Relaxed structures from a DFT study of Zn on Al's site at the P core of the 30° Shockley partial in AlP (F-43m)

They can include metastable forms and reference structures, such as a clean host or a free molecule. Learned potentials proposed many of the starting structures, and made any amorphous part.

The defect in the dipole's cell (Al287P288Zn, charge -3), relaxed in r2SCAN:
576
Lattice="20.7067 -18.9869 0.9243 19.6401 18.9869 -0.847 0 0 15.4947" pbc="T T T"
P 12.062 9.069 -0.367
Al 27.749 9.881 -0.299
P 16.6 5.916 -0.204
P 23.326 5.917 -0.172
Al 18.837 6.7 -0.171
Al 25.555 6.706 -0.224
P 18.818 9.072 -0.182
P 25.525 9.072 -0.224
Al 14.312 9.852 -0.249
Al 21.055 9.863 -0.175
P 14.342 12.232 -0.224
Al 23.297 13.029 -0.163
Al 23.394 3.548 -0.118
P 21.061 12.233 -0.137
Al 16.59 13.021 -0.147
P 16.647 15.394 -0.058
P 23.319 15.395 -0.084
Al 21.301 0.388 0.022
Al 18.896 16.202 -0.033
Al 12.555 -2.815 0.248
Al 25.947 -2.761 0.213
Al 10.372 -6.075 0.45
P 30.56 -3.473 0.359
Al 30.541 -5.872 0.455
P 10.399 -3.759 0.458
P 8.107 -6.757 0.582
Al 5.906 -2.773 0.709
Al 32.831 -2.725 0.794
P 5.949 -0.407 0.904
P 39.756 -0.409 1.036
Al 3.788 0.42 0.956
Al 37.555 0.396 1.094
P 33.001 -0.367 1.181
P 4.071 2.782 1.165
Al 6.378 3.502 1.273
P 6.428 5.9 1.333
Al 33.312 3.614 1.423
P 33.353 5.975 1.467
Al 8.7 6.666 1.516
Al 10.938 9.888 1.549
P 9.258 -0.602 1.631
P 11.031 2.701 1.594
P 31.084 2.921 1.573
P 13.212 5.907 1.643
Al 28.886 6.761 1.601
P 28.874 9.114 1.62
Al 13.237 3.518 1.702
P 26.675 5.926 1.708
Al 15.45 6.693 1.72
P 15.449 9.072 1.699
Al 24.411 9.867 1.721
P 29.004 -0.419 1.848
P 17.807 2.761 1.815
P 24.514 2.758 1.825
Al 20.034 3.547 1.829
Al 26.733 3.554 1.76
P 19.971 5.917 1.772
Al 22.203 6.706 1.765
P 22.177 9.075 1.758
Al 17.691 9.859 1.753
P 17.708 12.233 1.79
P 24.409 12.232 1.756
Al 19.949 13.028 1.809
Al 11.373 0.388 1.917
Al 24.648 0.388 1.936
P 19.992 15.398 1.893
Al 22.232 16.209 1.874
P 15.757 -0.404 1.977
P 22.428 -0.406 1.97
Al 17.958 0.394 1.956
P 18.075 -16.215 2.132
Al 20.312 -15.415 2.097
P 20.332 -3.56 2.103
Al 15.86 -2.769 2.112
Al 22.564 -2.774 2.105
P 20.386 -13.04 2.169
Al 22.634 -12.255 2.18
Al 15.94 -12.237 2.229
P 22.655 -9.878 2.201
Al 18.176 -9.084 2.207
Al 24.906 -9.102 2.248
P 18.156 -6.716 2.19
P 24.894 -6.724 2.214
Al 20.388 -5.929 2.17
P 13.659 -3.588 2.195
P 27.095 -3.559 2.188
Al 29.336 -2.734 2.227
Al 31.062 0.645 2.172
P 15.944 -9.87 2.256
Al 13.688 -5.949 2.253
Al 27.14 -5.931 2.281
Al 9.257 -2.888 2.333
P 29.406 -9.913 2.37
Al 11.483 -9.134 2.369
P 11.484 -6.793 2.384
P 31.667 -6.7 2.421
Al 6.999 -5.954 2.535
Al 33.927 -5.943 2.628
P 7.011 -3.599 2.602
P 33.979 -3.567 2.715
Al 36.249 -2.785 2.812
Al 7.28 0.353 2.779
P 2.68 -0.404 2.866
Al 0.495 0.407 2.922
P 36.453 -0.416 3.017
Al 34.236 0.361 3.111
P 7.547 2.685 3.156
P 34.385 2.753 3.324
P 9.821 5.858 3.449
Al 32.239 6.76 3.423
Zn 9.84 3.445 3.487
Al 30.032 3.686 3.545
P 29.994 6.035 3.535
P 12.073 9.084 3.505
Al 12.032 6.682 3.551
Al 25.555 6.717 3.648
P 25.529 9.083 3.648
Al 14.316 9.866 3.625
Al 27.755 9.894 3.57
P 14.419 2.76 3.681
P 27.855 2.762 3.688
Al 16.648 3.543 3.733
P 16.601 5.917 3.669
P 23.328 5.92 3.701
Al 18.837 6.701 3.704
P 18.822 9.074 3.692
Al 21.059 9.866 3.699
P 14.342 12.248 3.652
P 21.068 12.236 3.734
Al 16.592 13.029 3.73
Al 23.305 13.037 3.706
Al 27.966 0.373 3.82
P 21.164 2.757 3.778
Al 23.387 3.549 3.754
P 16.646 15.402 3.825
P 23.344 15.403 3.778
Al 18.898 16.206 3.847
P 12.403 -0.416 3.925
P 19.073 -0.4 3.912
P 25.745 -0.405 3.901
Al 14.595 0.396 3.881
Al 21.291 0.388 3.892
P 21.415 -16.207 4.024
Al 23.677 -15.418 4.037
Al 19.195 -2.767 4.028
Al 16.967 -15.425 4.085
P 23.751 -13.041 4.114
Al 19.274 -12.254 4.115
P 19.292 -9.88 4.14
Al 21.532 -9.093 4.136
P 21.517 -6.72 4.114
Al 17.027 -5.924 4.126
Al 23.759 -5.937 4.138
P 16.973 -3.557 4.064
P 23.703 -3.565 4.062
Al 12.514 -2.774 4.111
Al 25.942 -2.767 4.095
P 17.039 -13.047 4.151
Al 26.02 -12.282 4.182
P 26.039 -9.891 4.193
Al 14.824 -9.08 4.202
P 14.803 -6.717 4.194
P 28.299 -6.703 4.239
P 30.571 -3.464 4.229
P 12.598 -9.871 4.304
Al 28.293 -9.1 4.29
Al 10.351 -5.973 4.306
Al 30.545 -5.868 4.327
P 10.333 -3.632 4.289
P 8.111 -6.74 4.45
Al 5.938 -2.754 4.574
Al 32.863 -2.754 4.658
P 6.027 -0.392 4.686
Al 3.847 0.41 4.781
Al 31.122 0.646 4.765
P 39.745 -0.405 4.933
Al 37.532 0.393 4.991
P 4.096 2.775 5.036
P 33.184 -0.431 5.078
Al 6.411 3.485 5.071
P 6.436 5.888 5.189
Al 33.334 3.621 5.285
P 33.361 5.981 5.336
Al 8.704 6.667 5.333
Al 10.94 9.889 5.417
P 11.039 2.703 5.483
P 31.125 2.902 5.459
P 13.212 5.908 5.508
Al 28.882 6.784 5.486
P 28.87 9.138 5.5
P 9.137 -0.538 5.596
Al 13.236 3.518 5.6
Al 26.725 3.563 5.611
P 19.971 5.916 5.647
P 26.673 5.936 5.578
Al 15.449 6.695 5.591
Al 22.203 6.706 5.639
P 15.452 9.075 5.57
P 22.178 9.075 5.632
Al 17.694 9.861 5.626
Al 24.411 9.87 5.595
P 24.407 12.234 5.629
P 17.8 2.761 5.691
P 24.507 2.761 5.694
Al 20.03 3.544 5.705
P 17.718 12.235 5.661
Al 19.96 13.032 5.681
Al 22.263 16.215 5.74
P 22.407 -0.408 5.843
P 29.181 -0.356 5.754
Al 11.229 0.376 5.844
Al 17.924 0.393 5.83
Al 24.619 0.391 5.815
P 20.016 15.404 5.762
P 15.706 -0.394 5.855
P 18.07 -16.217 6.007
Al 20.311 -15.419 5.972
P 20.388 -13.043 6.044
Al 20.386 -5.929 6.043
P 20.327 -3.561 5.976
Al 15.829 -2.759 5.988
Al 22.558 -2.775 5.979
Al 22.636 -12.256 6.052
Al 15.946 -12.231 6.101
P 15.946 -9.866 6.128
P 22.66 -9.878 6.075
Al 18.177 -9.082 6.08
Al 24.911 -9.097 6.116
P 18.154 -6.714 6.062
P 24.904 -6.717 6.086
Al 13.667 -5.917 6.129
P 13.615 -3.555 6.07
P 27.121 -3.539 6.06
Al 29.366 -2.699 6.1
Al 11.465 -9.071 6.245
Al 27.151 -5.918 6.153
Al 9.21 -2.753 6.217
P 29.407 -9.913 6.251
P 11.444 -6.711 6.262
P 31.666 -6.699 6.296
Al 6.995 -5.947 6.405
Al 33.925 -5.941 6.511
P 7.006 -3.601 6.473
P 33.971 -3.565 6.612
Al 7.28 0.369 6.626
Al 36.239 -2.778 6.696
P 2.761 -0.398 6.729
Al 0.555 0.401 6.79
P 36.417 -0.407 6.924
Al 34.201 0.412 7.042
P 7.536 2.726 7.047
P 34.391 2.785 7.207
Al 9.842 3.441 7.331
P 9.816 5.855 7.322
Al 32.235 6.761 7.286
Al 30.007 3.641 7.394
P 29.999 6.003 7.397
Al 12.057 6.676 7.421
P 12.067 9.076 7.378
Al 27.752 9.912 7.448
P 16.599 5.917 7.543
Al 25.556 6.718 7.524
P 25.53 9.087 7.523
Al 14.316 9.857 7.496
P 14.347 12.237 7.524
Al 27.985 0.418 7.636
P 14.425 2.757 7.566
P 27.824 2.784 7.551
Al 16.653 3.542 7.614
Al 23.391 3.551 7.629
P 23.328 5.921 7.576
Al 18.836 6.702 7.577
P 18.822 9.076 7.566
Al 21.06 9.869 7.573
P 21.073 12.241 7.61
Al 16.597 13.025 7.6
Al 23.312 13.043 7.583
P 25.767 -0.397 7.745
P 21.166 2.757 7.652
P 16.66 15.398 7.69
P 23.356 15.412 7.66
Al 18.913 16.204 7.714
P 12.336 -0.406 7.846
P 19.065 -0.401 7.776
Al 14.547 0.39 7.78
Al 21.283 0.388 7.765
P 21.429 -16.21 7.894
Al 23.689 -15.423 7.897
P 16.963 -3.557 7.927
P 23.71 -3.561 7.93
Al 19.186 -2.768 7.898
Al 16.978 -15.418 7.963
P 17.044 -13.043 8.024
P 23.756 -13.045 7.985
Al 19.279 -12.252 7.988
Al 26.022 -12.281 8.034
P 19.296 -9.878 8.011
Al 21.536 -9.092 8.008
P 21.52 -6.718 7.984
Al 17.021 -5.923 7.994
Al 23.762 -5.934 8.008
Al 12.476 -2.758 8.008
Al 25.949 -2.76 7.96
P 26.038 -9.892 8.061
Al 14.819 -9.077 8.069
P 14.794 -6.713 8.056
P 28.296 -6.704 8.115
P 30.561 -3.474 8.107
P 12.589 -9.863 8.16
Al 28.29 -9.098 8.161
Al 10.316 -5.887 8.206
Al 30.542 -5.873 8.202
P 10.261 -3.524 8.214
P 8.102 -6.721 8.33
Al 5.96 -2.763 8.448
Al 32.831 -2.726 8.542
P 6.132 -0.396 8.582
Al 3.923 0.401 8.667
P 39.785 -0.408 8.79
Al 37.576 0.394 8.846
P 32.998 -0.369 8.929
P 4.103 2.776 8.907
Al 6.387 3.537 8.962
P 6.425 5.923 9.065
Al 33.312 3.615 9.165
P 33.353 5.976 9.202
Al 8.693 6.669 9.229
P 31.084 2.922 9.318
Al 28.886 6.774 9.346
Al 10.942 9.887 9.293
P 10.999 2.698 9.361
P 13.207 5.9 9.39
P 15.448 9.07 9.446
P 28.871 9.131 9.364
Al 13.238 3.512 9.467
Al 26.734 3.559 9.506
P 19.97 5.917 9.521
P 26.677 5.932 9.453
Al 15.45 6.69 9.467
Al 22.202 6.707 9.512
P 22.178 9.077 9.506
Al 17.692 9.86 9.5
Al 24.411 9.873 9.469
P 17.715 12.235 9.537
P 24.41 12.238 9.509
P 29.003 -0.42 9.594
P 17.804 2.759 9.567
P 24.515 2.76 9.57
Al 20.032 3.545 9.579
Al 19.958 13.033 9.555
P 20.014 15.405 9.64
Al 22.262 16.216 9.617
P 15.717 -0.402 9.719
P 22.428 -0.407 9.706
Al 17.93 0.39 9.697
Al 24.648 0.39 9.678
Al 20.323 -15.42 9.843
P 20.331 -3.561 9.841
Al 22.563 -2.774 9.847
Al 11.197 0.349 9.805
P 18.085 -16.217 9.879
P 20.393 -13.045 9.916
Al 22.64 -12.258 9.922
P 22.658 -9.881 9.948
Al 18.177 -9.084 9.949
P 18.155 -6.716 9.927
Al 20.388 -5.93 9.912
P 13.615 -3.566 9.937
P 27.096 -3.559 9.935
Al 15.829 -2.766 9.857
Al 31.059 0.646 9.917
Al 15.941 -12.236 9.971
P 15.946 -9.87 9.992
Al 24.907 -9.104 9.988
P 24.895 -6.726 9.959
Al 13.668 -5.925 9.999
Al 27.14 -5.931 10.028
Al 29.336 -2.735 9.973
P 29.41 -9.916 10.122
Al 11.464 -9.074 10.105
P 11.442 -6.713 10.117
P 31.669 -6.701 10.17
Al 6.999 -5.941 10.291
Al 9.227 -2.744 10.257
Al 33.928 -5.943 10.375
P 7.013 -3.59 10.37
P 33.981 -3.568 10.462
Al 36.252 -2.786 10.557
P 2.776 -0.394 10.597
Al 7.229 0.393 10.578
Al 0.56 0.399 10.661
P 9.307 -0.504 10.825
P 36.454 -0.417 10.759
Al 34.237 0.361 10.855
P 7.491 2.758 10.924
P 34.387 2.753 11.066
Al 9.795 3.436 11.228
P 9.809 5.85 11.206
Al 32.238 6.758 11.152
Al 30.031 3.685 11.289
P 29.993 6.034 11.277
Al 12.053 6.671 11.305
P 12.064 9.07 11.255
Al 27.754 9.892 11.32
P 14.419 2.742 11.436
P 27.855 2.761 11.433
P 16.597 5.913 11.418
P 23.329 5.92 11.447
Al 25.556 6.717 11.394
P 18.819 9.072 11.439
P 25.528 9.082 11.396
Al 14.313 9.858 11.372
Al 21.057 9.865 11.447
P 14.339 12.241 11.399
P 21.169 2.756 11.522
Al 16.65 3.539 11.485
Al 23.391 3.549 11.5
Al 18.835 6.699 11.451
P 21.068 12.237 11.484
Al 16.59 13.026 11.476
Al 23.305 13.037 11.459
P 23.343 15.407 11.541
P 19.085 -0.404 11.636
P 25.743 -0.405 11.644
Al 21.299 0.387 11.628
Al 27.965 0.373 11.564
P 16.647 15.4 11.569
Al 18.9 16.205 11.587
Al 14.618 0.375 11.671
P 21.432 -16.211 11.77
Al 16.97 -15.426 11.827
Al 23.691 -15.423 11.775
P 16.977 -3.564 11.79
P 23.703 -3.567 11.805
Al 19.197 -2.771 11.765
Al 25.94 -2.766 11.84
P 12.428 -0.425 11.751
P 17.04 -13.048 11.894
P 23.755 -13.044 11.859
Al 19.276 -12.255 11.858
Al 26.015 -12.27 11.922
P 19.293 -9.88 11.883
P 26.036 -9.884 11.939
Al 14.826 -9.087 11.937
Al 21.533 -9.093 11.88
P 14.806 -6.726 11.919
P 21.516 -6.72 11.857
Al 17.029 -5.929 11.862
Al 23.758 -5.939 11.883
Al 12.515 -2.781 11.896
P 12.598 -9.874 12.014
Al 28.291 -9.1 12.038
P 28.299 -6.704 11.987
P 30.571 -3.464 11.976
Al 10.349 -5.973 12.103
Al 30.545 -5.869 12.075
P 10.326 -3.631 12.147
P 8.109 -6.742 12.206
Al 5.94 -2.764 12.331
Al 32.863 -2.754 12.403
P 6.064 -0.393 12.501
Al 31.119 0.646 12.51
Al 3.87 0.407 12.572
P 39.756 -0.404 12.655
Al 37.539 0.393 12.725
P 33.181 -0.43 12.821
P 4.088 2.779 12.793
Al 6.371 3.543 12.862
P 6.419 5.925 12.95
Al 33.334 3.62 13.026
P 33.36 5.979 13.071
Al 8.689 6.668 13.118
P 10.971 2.656 13.225
P 31.125 2.902 13.203
Al 28.881 6.769 13.231
P 28.872 9.12 13.244
Al 10.94 9.887 13.17
Al 13.227 3.484 13.34
P 13.197 5.878 13.265
P 26.671 5.929 13.324
Al 15.442 6.679 13.341
P 15.442 9.061 13.318
Al 24.408 9.861 13.343
P 17.815 2.76 13.434
P 24.507 2.759 13.441
Al 20.04 3.547 13.45
Al 26.725 3.558 13.358
P 19.972 5.917 13.393
Al 22.204 6.704 13.385
P 22.175 9.072 13.379
Al 17.687 9.853 13.373
P 17.709 12.228 13.409
P 24.4 12.224 13.382
Al 19.95 13.027 13.428
P 29.179 -0.356 13.5
P 19.998 15.398 13.51
Al 22.239 16.212 13.492
P 15.793 -0.413 13.59
P 22.409 -0.41 13.586
Al 17.983 0.393 13.57
Al 24.621 0.389 13.561
Al 20.313 -15.419 13.713
P 20.329 -3.562 13.717
Al 15.866 -2.778 13.73
Al 22.56 -2.776 13.723
Al 11.172 0.301 13.659
P 18.072 -16.217 13.751
P 20.388 -13.043 13.788
Al 22.636 -12.255 13.797
Al 15.945 -12.234 13.843
P 22.657 -9.877 13.821
Al 18.177 -9.084 13.823
P 18.155 -6.717 13.803
P 24.901 -6.717 13.834
Al 20.387 -5.931 13.787
P 13.665 -3.6 13.804
P 27.119 -3.538 13.806
Al 29.365 -2.699 13.847
P 15.946 -9.869 13.867
Al 24.908 -9.098 13.868
Al 13.694 -5.957 13.87
Al 27.149 -5.917 13.9
P 29.408 -9.917 13.998
Al 11.483 -9.138 13.977
P 11.487 -6.798 13.987
P 31.665 -6.702 14.044
Al 9.221 -2.899 14.138
Al 6.99 -5.973 14.161
P 6.983 -3.622 14.245
Al 33.923 -5.943 14.257
P 33.968 -3.567 14.357
Al 36.236 -2.778 14.439
P 2.718 -0.399 14.476
Al 0.521 0.404 14.529
Al 7.095 0.398 14.51
P 36.415 -0.406 14.659
P 9.194 -0.602 14.821
Al 34.199 0.415 14.783
P 7.497 2.741 14.806
P 34.388 2.788 14.952
Al 32.241 6.735 15.033
Al 9.825 3.428 15.129
Al 30.007 3.634 15.141
P 9.807 5.843 15.083
P 29.999 5.993 15.144
Al 12.05 6.668 15.182
P 14.437 2.747 15.299
P 27.823 2.779 15.299
Al 16.662 3.543 15.35
Al 27.983 0.415 15.385
P 21.171 2.756 15.4
P 12.503 -0.457 15.527
P 19.091 -0.403 15.531
P 25.764 -0.398 15.494
Al 14.665 0.385 15.499
P 21.415 -16.208 15.642
Al 19.204 -2.771 15.647
Al 16.976 -15.416 15.707
Al 23.672 -15.415 15.655
P 23.749 -13.039 15.734
Al 19.276 -12.25 15.734
P 21.517 -6.717 15.733
Al 17.034 -5.932 15.744
P 16.986 -3.567 15.677
P 23.707 -3.561 15.678
P 17.04 -13.04 15.771
Al 26.015 -12.277 15.814
P 19.292 -9.876 15.758
P 26.035 -9.888 15.816
Al 14.826 -9.096 15.818
Al 21.533 -9.091 15.756
P 14.812 -6.733 15.806
Al 23.76 -5.934 15.757
P 12.602 -9.897 15.906
Al 28.288 -9.097 15.913
P 28.294 -6.703 15.859
